Calculated properties

1. IGZO (InGaZnO₄), recoil event initiated on the oxygen sublattice, layered, ordered Ga/Zn sites, lattice constants b < a < c, 1 Ga + 3 In neighbours, 182 atoms, T = 0 K, PKA direction [-0.93 1 -0.13], 51° from the nearest bond direction, impact parameter 0.7 Å on the O atom 3.3 Å along the path, single run with E_PKA = 20.6 eV: r2SCAN molecular dynamics (remark: may be off, as a trajectory didn't conserve energy well) displacement of the primary knock-on atom from its lattice site at 312.97 fs 5.34 Å, displacement of the primary knock-on atom from its lattice site at 470.46 fs 5.29 Å
2. beta-silicon nitride, K at the Si position, q = -3, K relaxed off-site to a vacancy–interstitial-like geometry, no electron–phonon scattering, defect density 1e20 cm⁻³, isotropic average: PBEsol (partly with r2SCAN force constants) + T-matrix and Boltzmann transport (remark: the same calculation in r2SCAN missed its lab check on dopants that give free carriers; this method makes the pure crystal's conductivity far too high; rough, as a distortion around the defect is nearly unstable) lattice thermal conductivity κ_L at 300 K in the mass-only approximation for defect scattering 153 W/(m K)
3. monoclinic hafnium oxide in P2₁/c, vacancy-Ca pair (V_O–Ca_Hf), charge -1, spin 1/2, on the O site with 3 Hf at a mean 2.08 Å, about C1 symmetry, nucleus: Hf with 6 O at 2.03 to 2.22 Å, with the most spin: hybrid DFT (HSE06) (remark: hardly checked against measurements for such a metal; the orbital term is left out, and may be large; the isotropic part lacks core polarization) isotropic hyperfine coupling constant of ¹⁷⁷Hf 207 MHz, ¹⁷⁷Hf dipolar HFC A_dip (A∥ = A_iso + 2A_dip) 14.9 MHz
4. Ga3AlP4 in P-43m, Fe on Ga's site, an ordered alloy, in the growth that favours it most, with chemical potentials relative to the elements of -0.09 eV for Fe and -0.25 eV for Ga: r2SCAN with HSE06 band edges (remark: not converged with the cell's size; not checked against measurements) defect formation energy ΔH_D,q (q = +1, E_F = E_V) 1.71 eV
5. α-cristobalite SiO₂(101) surface with 4.9 single silanol groups per nm², band of the bend of OH bonded to Hf and Si (mixed with the Si-O stretch of OH bonded to Si; bend of OH bonded to Si; the higher in wavenumber of 2 such; 2 modes per cell) at the reacting site before the step Hf-O-H* + SiH(NMe2)3 → Hf-O-SiH(NMe2)2* + HNMe2 (earlier: HfCl4 binds at O-H and loses Cl as HCl, then H2O replaces the grafted group's Cl with OH, releasing HCl (three times)), cell area 1.6 nm²: rev-vdW-DF2 (remark: not checked against measurements) I_IR per cell (E ⊥ surface) 16 km/mol
6. the reaction Rh(CH2CHCH2)(CH2CHCH)* → Rh(CH2CHCH2)* + CH2CHCH* on Rh(100): rev-vdW-DF2 (remark: this method missed its lab check) E_a from the adsorbed reactant 0.22 eV
7. AlH₂(N(CH₃)₃) adsorption on Al-terminated Ni₂Al₃(101̄1): RPBE//rev-vdW-DF2 (remark: the same calculation in rev-vdW-DF2 missed its lab check) formation energy taking Al(s), CH₄(g), NH₃(g) and H₂(g) as the reference states 2.46 eV
8. wurtzite zinc oxide, Te at the O position, N↑ − N↓ equivalent to 0 μB at q = +4 and 1 μB at q = +3, higher-lying local minimum at q = +3: hybrid DFT (HSE06) (remark: the same atoms are lower as another defect; a lower electronic state was found; one charge is never the lowest (negative U); an unsure charge correction; one vibration describes it poorly; such values missed their lab check) S (q = +4, from the q = +3 geometry) 46, effective phonon energy ħΩ in charge state +4, along the +4/+3 configuration coordinate 37 meV, S (q = +3, from the q = +4 geometry) 45, effective phonon energy ħΩ in charge state +3, along the +4/+3 configuration coordinate 25 meV, PL band width W(0 K) for electron capture by the +4 state 0.34 eV
9. homogeneous gas-phase abstraction Al(CH₃CH(CH₃)O)(CH₃)₂ + F ⟶ Al(CH₃C(CH₃)O)(CH₃)₂ + HF: ωB97X-D3(BJ) entropy change of the reaction at 298 K and 1 bar 21.1 J/(mol K), ΔZPVE from reactants to products -12.3 kJ mol⁻¹
10. magnesium aluminate spinel, Sb at the Mg position, using elemental reference phases for the atomic chemical potentials: rev-vdW-DF2 with HSE06 band edges (remark: not checked against measurements) formation energy with the Fermi level at midgap 6.44 eV, most stable charge state with the Fermi level at midgap 1 e
11. Ir(111) (clean), band of the antisymmetric C-H stretch of CH3 bonded to Si (6 modes per cell) at the reacting site after the step SiHMe3 → SiMe3* + H*, cell area 1.0 nm²: DFT (PBEsol) (remark: the product may have lower forms) average length of the stretching bonds 1.106 Å
12. yttrium impurity at the CSL Σ5 (310)[001] symmetric tilt boundary in fcc copper, solute concentration at the boundary of 1 atom/0.81 nm²: DFT (r2SCAN) (remark: not checked against measurements) surface binding energy of the solute relative to a substitutional site in bulk Cu, negative for binding, for the site inherited from the cleaved boundary -1.99 eV
13. the reaction CO* → C* + O* on Si-terminated TaSi2(10-12) precovered with 5.9 O per nm², 1.53 nm² cell: harmonic transition-state theory on optB88-vdW//rev-vdW-DF2 (remark: the same calculation in rev-vdW-DF2 missed its lab check on clean surfaces' barriers; the barrier may be too high, as the path starts above the reactants' lowest state; the surface itself rearranges; any barrier to entering the layer is left out) log10(reaction probability per collision from the gas) at 300 °C, site blocking by the layer ignored -3.5
14. the aqueous conversion of [WO(C2H3O2)(OH)2(H2O)2] (distorted octahedral, doublet, ligand bound by 1 carboxyl O) to [WO(C2H3O2)(OH)2(H2O)] (trigonal bipyramidal, doublet, ligand bound by 1 carboxyl O), balanced by liquid water; ligand, in any protonation state: acetate: PBE0-D3(BJ)/SMD//B3LYP-D4 with no outer waters (remark: not checked against measurements) standard Gibbs energy difference (products − reactants) at 25 °C 10.4 kJ mol⁻¹
15. Mo(110) (clean surface), Cl atom (in Cl3Ta; bonded to Ta) of reacted TaCl5 (split into Cl3Ta (on Mo) and 2 × Cl (on Mo)), adsorption density 0.89 nm⁻²: PBEsol ΔSCF on r2SCAN+rVV10 geometries (remark: not checked against measurements; other products may be lower; a charge-transfer final state, so the main line may lie higher) ΔE_B(Cl 2p3/2) + Φ(adsorbate-free surface), relative to the average over 5 Cl bonded to Ta in gaseous TaCl₅ -2.56 eV
16. bare (110)-oriented RuO₂ surface, ordered monolayer of the sulfonic acid C6H6O3S (R-SO3H → RSO3* + H*, R = phenyl, H* on a surface anion), surface density 2.55 molecules per nm², 1 in each cell: rev-vdW-DF2 (remark: this kind of calculation missed its lab check; r2SCAN+rVV10's magnetism here may be an artefact; such tilts were far too large; without spin, though the layer may be magnetic) cant angle of the chains from the surface normal 55 degrees